formula	space group	case	theory	remark	formation energy [eV]
Pt2Se3Te	-	neutral platinum monovacancy (V_Pt) (next to 5 Se and 1 Te) in a sheet, 24-atom cell, from the pure elements	LDA	doubtful: it includes the strain energy of another functional's geometry	2.49
tetragonal Ca-Pt-Ga compound CaPt2Ga2	P4/nmm, no. 129	neutral calcium monovacancy (V_Ca), 30-atom cell, from the pure elements	HSE	doubtful: it includes the strain energy of another functional's geometry	3.24
tetragonal Sr-Ca-Mg compound Sr14CaMg	P4/mmm, no. 123	neutral strontium monovacancy (V_Sr) (site 4 of 5), 32-atom cell, from the pure elements	GGA-PBEsol	-	1.13
Ti4SiC2Sb	P-6m2	neutral Si-on-C antisite, 32-atom cell, from the pure elements	PET-OMAD-S (machine-learned potential)	-	3.10
rhombohedral cesium rubidium tin oxide CsRbSn2O3	R-3m, no. 166	neutral rubidium monovacancy (V_Rb), 28-atom cell, from the pure elements	r²SCAN	-	2.84
trigonal GaAl3As3Sb	P3m1, no. 156	neutral arsenic monovacancy (V_As) (next to 3 Al and 1 Ga), 32-atom cell, from the pure elements	PET-OMat-S+D3(BJ) (machine-learned potential)	-	3.64
ZrTi3C3N	R3m	neutral Zr vacancy, 32-atom cell, from the pure elements	PET-OMat-S (machine-learned potential)	-	6.13
rhombohedral GaAl6P4As3	R3m, no. 160	neutral hydrogen in an interstitial position (H_i), 42-atom cell, from the pure elements	GGA-PBEsol	-	1.55